Computed values

## a free-standing (-111) film of 6 cation layers cut from monoclinic (P21/c) Hf0.5Zr0.5O2, Hf and Zr in alternate planes, bare, doped with 2 Nd for Hf and 1 O vacancy per 44 Å² cell, dopants in the second cation layer
LDA on r2SCAN+rVV10 geometries results
remark: the same calculation in r2SCAN+rVV10 missed its lab check; includes a move of the O vacancy to the surface
dopant segregation energy referenced to the mid-film site, negative when segregation is favored: -0.554 eV per Nd